formula; system; method; remark; result
the Σ43 (761)[-111] symmetric tilt grain boundary in fcc Cu; -; r2SCAN meta-GGA; not checked against measurements; ideal work of separation 3.03 J/m²
Tb-doped polar orthorhombic ZrO2 (Pca2₁) with Tb on 6.25% of cation sites and charge-compensating vacancies on 1.56% of O sites; stress-free, one quasi-random Zr30Tb2O63 cell; GGA-PBEsol; -; "one third of the trace of the static dielectric tensor at fixed strain 27.4; long-axis (a) static dielectric constant, strain-clamped 22.4; ε_22(0), electronic plus ionic, at fixed strain 28.6; static dielectric tensor component ε_33 at fixed strain, with 3 along the polar axis c 31.1"
bare (111) slab of bixbyite-phase Y2O3; "surface O atom (bonded to H and 3 Y; 0.2 Å above the adsorbate-free surface's top heavy atom) beside reacted acetic acid (split into C2H3O2 (on Y) and H (on O)), coverage 0.52 per nm²"; HSE06 ΔSCF on r²SCAN+rVV10 geometries; "its lab check passed, but had no case like this; other products may be lower"; "O 1s core-electron binding energy (CEBE) from the adsorbate-free substrate's vacuum level on a scale anchored to one measured line 536.50 eV; XPS chemical shift of O 1s from the substrate component 2.75 eV"
wurtzite AlN; As substitutional on N (As_N), charge +1, spin 1/2, about C3v symmetry, nucleus: Al with 3 N at 1.85 to 1.86 Å and 1 As at 2.47 Å, 2.47 Å from the atom with the most spin; PBEsol on HSE06 geometries; -; "²⁷Al quadrupolar coupling constant 17.3 MHz; atomic spin population (Voronoi partitioning) 0.070 electrons"
gas-phase dissociative ionization e⁻ + SnMe(SiH3) → SnMe + SiH3⁺ + 2 e⁻; -; CCSD(T)//ωB97X-D3(BJ); not checked against measurements; thermodynamic threshold energy at 0 K 10.27 eV
Si_2O≡Si dangling bond near the interface in Si(001)/SiO2/HfO2; 0.6 Å into the Si from interface 1, the upper (001) face of Si against SiO2, total charge 0, reaction: Si• + H2S → Si-SH + H; HSE06 + transition-state theory with a kT/h prefactor; "one path at one site in one model; the released atom ends up bonded, not free; more than one step, with one saddle converged; not checked against measurements"; "base-10 logarithm of the zero-point-corrected forward rate in s⁻¹ at 125 °C 9.0; base-10 logarithm of the zero-point-corrected forward rate in s⁻¹ at 400 °C 10.8; zero-point-corrected log10 of the reverse reaction rate in s⁻¹ at 125 °C -3.8; zero-point-corrected log10 of the reverse reaction rate in s⁻¹ at 400 °C 3.3"
amorphous In-Ga-Zn oxide (In:Ga:Zn = 1:3:6); 42 Zn atoms, defect-free, quenched sample 2; r2SCAN meta-GGA; "not checked against measurements; a learned potential made the glass"; "average initial-state chemical shift in Zn 1s binding energy for the 28 sites that are 4-fold coordinated by oxygen, referenced to the mean over all zinc sites 0.00 eV; average initial-state chemical shift in Zn 1s binding energy for the 12 sites that are 5-fold coordinated by oxygen, referenced to the mean over all zinc sites -0.10 eV"
SiO2 on Si(110); Si dangling bond (backed by three Si, a centre of the Pb family) near the interface, 0.7 Å into the Si from interface 2, total charge 0, reaction: Si• + HF → Si-F + H; HISS; "one path at one site in one model; the released atom ends up bonded, not free; an end point may not be fully relaxed; the path dips below its start; not checked against measurements"; energy change of the reaction (products minus reactants) -0.24 eV
Ge(110), with one H on each top Ge atom; etch step (*Ge)(*GeH)2GeH + H2(g) → (*Ge)(*GeH)GeH2 + *GeH2 (H2 breaking the Ge-Ge chain bond), 1.36 nm² cell; r²SCAN+rVV10; -; "Ge-H distance at the transition state (a bond that the reaction forms, shorter of two) 1.90 Å; Ge-H distance at the transition state (a bond that the reaction forms, longer of two) 2.12 Å; scissile H–H bond length in the transition-state geometry 0.85 Å; scissile Ge–Ge bond length in the transition-state geometry 3.35 Å; lower bound on the magnitude of the TS imaginary frequency 890 cm-1"
the reaction Al(CH3)3* + RhCl3* → Al(CH3)3Cl* + RhCl2* on Al/Rh-terminated RhAl(110); -; harmonic transition-state theory on r²SCAN+rVV10//rev-vdW-DF2; "the same calculation in rev-vdW-DF2 missed its lab check on barriers; close to its periodic image, so may depend on the cell's size; further bonds break past the saddle"; "200 °C forward rate constant per site at unit coverages, log10(k/s⁻¹) 9.7; 300 °C forward rate constant per site at unit coverages, log10(k/s⁻¹) 10.0; 400 °C forward rate constant per site at unit coverages, log10(k/s⁻¹) 10.3"
am-InGaZnO4; "O atom (bonded to 1 In, 1 Ga and 2 Zn; 3.10 Å from the defect) at interstitial H (charge +1; as a hydroxyl; nearest metals Zn at 2.3 Å, Zn at 2.3 Å, Zn at 2.6 Å, Zn at 2.6 Å and In at 2.8 Å)"; r2SCAN meta-GGA; "not checked against measurements; a learned potential made the glass; without the cell's charged background, about 0.2 eV higher per unit of positive charge; with the core hole its sign may differ"; "initial-state ΔBE(O 1s) vs. the O mean in the defect-free film -0.02 eV; initial-state O 1s core-level shift (CLS) from the same atom's binding energy in the pristine structure 0.07 eV"
otherwise H-covered GaN(0001), with one Mg atom in the nearest like top site that isn't bonded to the site; "reaction NH3(g) + CH3* → NH2* + CH4(g) (exchange with a surface group; the molecule's H atom bonds to the surface group's C atom, and the rest of the molecule stays on the surface) at a surface Ga atom, H on three top atoms in four, a neighbouring Ga bears H, 1.05 nm² cell"; HSE06-D3(BJ)//r²SCAN+rVV10; "not checked against measurements; other bonds change too; the surface rearranged as it relaxed"; "reaction barrier referenced to the starting point of the path 1.53 eV; apparent barrier referenced to separated reactants -0.21 eV; reverse activation barrier measured from the adsorbed final state 0.49 eV"
amorphous MoO3 with 4.1 OH per nm² (a model of molybdenum's native oxide), carrying the product of O-H* + MoO2Cl2 → O-MoO2Cl* + HCl; reaction MoO2Cl* + H2 → (MoO2Cl·H2)* (with its H-H bond parted), 1.46 nm² cell, gas at 10 Pa; transition-state theory on r²SCAN+rVV10; "not checked against measurements; a structure isn't fully relaxed; one patch of a glass that a learned potential made; the path was followed in a higher electronic state; the precursor's own reaction is doubtful; with estimated vibrations"; "log10 of the pre-exponential factor for the reaction from the adsorbed state in s⁻¹ at 250 °C 9.1; log10 of the rate constant from the adsorbed state in s⁻¹ at 250 °C -6.6"
bare TiN(100); "reaction Ru(chd)(CO)3 → Ru(chd)(CO)2* + CO* (Ru(chd)(CO)3 = tricarbonyl(1,3-cyclohexadiene)ruthenium) at a full inhibitor layer of pyridine (bound by pyridine → C5H4N* + ½ H2; 4.5 per nm²), 1.78 nm² cell, gas at 10 Pa"; transition-state theory on optB88-vdW//r²SCAN+rVV10; "not checked against measurements; a by-product's leaving isn't counted; a higher saddle may lie on the way; from a constrained structure, not a true saddle; its electronic state is in doubt; the product can fall back, so it assumes a further step that takes 1 s; with estimated vibrations"; "log10 of the site-normalized net reaction rate in s⁻¹ at 150 °C, with competing channels neglected -25.2; log10 of the site-normalized net reaction rate in s⁻¹ at 250 °C, with competing channels neglected -23.3; log10 of the site-normalized net reaction rate in s⁻¹ at 350 °C, with competing channels neglected -22.0"
SiClF3(a) → SiF3(a) + Cl(a) on the Si-terminated (111) face of CoSi2; -; harmonic transition-state theory on rev-vdW-DF2; this method missed its lab check on barriers; "decadic logarithm of the forward rate coefficient in s⁻¹ at 200 °C 2.1; decadic logarithm of the forward rate coefficient in s⁻¹ at 300 °C 3.8; decadic logarithm of the forward rate coefficient in s⁻¹ at 400 °C 5.1; log₁₀(k_−1/s⁻¹), reverse step, per site with θ = 1 for each reacting adsorbate, T = 300 °C -2.3; log10 of the probability of reaction per surface impingement from the gas at 300 °C -9.9"
pseudomorphic Ti on clean TaC(100); 3 monolayers; r²SCAN+rVV10; -; "Φ 3.58 eV; d_min(first layer–C_sub) 2.10 Å; magnitude of the topmost atomic layer's Hirshfeld magnetic moment per atom (spin only) 0.44 Bohr magnetons; top-layer d-band centroid relative to the Fermi energy 1.16 eV"
gas-phase reaction PdCp(allyl) + NH3 → PdCp(NH2) + propene; -; PBE0-D3(BJ); "not checked against measurements; the saddle lies below the separated products; the barrier from the reactants' complex may be much higher"; "one-step enthalpic barrier at 298 K, measured from the isolated reactants 87.4 kJ/mol; single-step activation entropy from isolated reactants at T = 298 K, p = 1 bar -150 J/(mol K)"
adsorbed MoOI4 on Si-terminated tetragonal MoSi2(112); -; r²SCAN+rVV10//rev-vdW-DF2; "the same calculation in rev-vdW-DF2 missed its lab check; the surface itself rearranges; some starts fell apart, so it may be short-lived"; "adsorbate binding energy (negative = attractive) -4.70 eV; formation energy relative to Mo(s), HI(g), H2O(g) and H2(g) -5.59 eV"
wurtzite AlN alloyed with In at 16.7% of cation sites, where In-containing and In-free basal cation planes alternate; stress-free, Al40In8N48 cell; HSE06 hybrid DFT; not checked against measurements; "a lattice parameter 3.172 Å; c 5.107 Å"
gas-phase dissociation GeMe(SiH3) → Ge(SiH3) + CH3; -; r²SCAN-D4//ωB97X-D3(BJ); not checked against measurements; BDE(0 K) 2.46 eV
Ba-substituted perovskite SrTiO3 (1 Ba on Sr sites per 4 formula units); stress-free, space group Pm, pseudocubic axes a ≤ b ≤ c; GGA-PBEsol; "the same calculation in PBEsol on the r2SCAN+rVV10 structure missed its lab check; a lower form of the perovskite cell exists"; "electronic contribution to the permittivity along a 6.25; high-frequency dielectric constant along b 6.10; optical-frequency dielectric constant for E ∥ c 6.10"
gaseous Mo(NH2O)(OH)I2; -; ωB97X-D3(BJ); -; net dipole moment 4.82 D
Ru/RuAl(110) (single adatom, bare surface); -; transition-state theory on r²SCAN+rVV10 with rev-vdW-DF2's prefactor; "this method missed its lab check on barriers; functionals disagree on its spin; the slab's magnetism may be an artefact"; "single-path hopping rate in the most favorable direction at 25 °C 0.47 s⁻¹; single-path hopping rate in the most favorable direction at 100 °C 170 s⁻¹; single-path hopping rate in the most favorable direction at 250 °C 130000 s⁻¹; single-path hopping rate in the most favorable direction at 400 °C 5.3e+06 s⁻¹"
aqueous conversion of [CoCl3(OH)(H2O)2]⁻ (octahedral, singlet) to [CoCl3(OH)(H2O)]⁻ (trigonal bipyramidal, quintet); balanced by liquid water; r²SCAN-D4/SMD//B3LYP-D4 with no outer waters; "not checked against measurements; a closed shell was kept, though an open one is lower"; standard free energy change ΔG° at 25 °C -35.1 kJ/mol
gas-phase reaction RhCl3 + SiH4 → RhHCl2 + SiH3Cl; -; transition-state theory on ωB97M-V//PBE0-D3(BJ); "not checked against measurements; a ground state's spin is unsure; the reactants first form a complex; the products need a change of spin; a lower saddle may have been missed; oxidative addition wasn't searched"; "log10 of the reaction frequency per molecule (s⁻¹) in 100 Pa of co-reactant at 300 °C 6.6; log10 of the reaction frequency per molecule (s⁻¹) in 100 Pa of co-reactant at 400 °C 6.1"
SiOCH, modeled as methylated amorphous SiO2 with 2.8 Si-CH3 and 1.4 OH per nm²; reaction O-H* + SiH3Me → O-SiH2Me* + H2 (SiH3Me = methylsilane), 1.45 nm² cell, gas at 10 Pa; transition-state theory on ωB97M-V//r²SCAN+rVV10; "r2SCAN+rVV10 missed its lab check on sticking probabilities; one patch of a glass that a learned potential made; the slab may have a lower form"; "activation energy for reaction out of the adsorbed state from the Arrhenius equation at 250 °C 1.63 eV; log10 of the rate constant from the adsorbed state in s⁻¹ at 250 °C -4.4; base-10 logarithm of the reverse rate coefficient in s⁻¹ at 250 °C -14.2; log10 γ (γ = reaction probability per collision) at 250 °C -16.2"
gaseous Nb(OH)3⁻; doublet, anion of: trihydroxoniobium; B2GP-PLYP-D3(BJ)//ωB97X-D3(BJ); spin-contaminated; electronic energy difference E(quartet) − E(doublet) 0.09 eV
gas-phase reaction Ti(NEtMe)(OMe)3 → Ti(NEtMe)(OMe)2 + OMe; -; a collision-limit estimate on ωB97M-V//PBE0-D3(BJ); "not checked against measurements; unsure, as CCSD(T) disagrees"; "maximum possible log10 k∞ at 200 °C, k∞ in s⁻¹ -23.2; maximum possible log10 k∞ at 300 °C, k∞ in s⁻¹ -15.9; maximum possible log10 k∞ at 400 °C, k∞ in s⁻¹ -10.7"
bare buckled-dimer Si(100)-p(2×2) + Cl (6.8 nm⁻²); recoil ejection of Cl from the surface, kick along the outward normal to the Cl atom, which has 1 Cl-Si bond to the surface and is outermost, 1.18 nm² cell at 0 K; r²SCAN molecular dynamics; this method missed its lab check on differences between elements' cohesive energies; "recoil ejection threshold 5.02 eV; minimum recoil energy for ejection over the removal energy at frozen geometry 1.24"
Co(cyclo[CCHCHCHCH]) adsorbed on Co/Si-terminated CoSi(100) precovered with 13.7 Si per nm²; 1.17 nm² cell; r²SCAN+rVV10//rev-vdW-DF2; "the same calculation in rev-vdW-DF2 missed its lab check on clean surfaces; the surface itself rearranges; the slab's lower magnetic state isn't used"; "formation energy E_f with respect to solid cobalt and gaseous CH4 and H2 5.44 eV; coverage-induced change in adsorption energy from the clean surface (positive if weaker) -0.48 eV"
aqueous cleavage of the Si-O bond of Si(OSiH3)2F-OSiH3 (a cluster model of SiO2) by water (helped by NH4⁺); 3 further explicit waters, etchant at 1 mol/L, associative path; PBE0-D3(BJ)/SMD//B3LYP-D4; "this method missed its lab check; the change with temperature is unreliable"; log10 k (Eyring, per bond, k in s⁻¹, 80 °C, 1 M etchant) 1.2
an O vacancy near the interface of SiO2 on Si3N4; 0.2 Å into the amorphous SiO2 from interface 2, at a site bonded to 2 Si; HSE06 hybrid DFT; "one site in one model; the defect moves or rebonds away from this site"; "net magnetic moment (spin only) in charge state +2 0.00 Bohr magnetons; d(Si–Si), shortest across the vacancy in the +2 charge state 3.51 Å"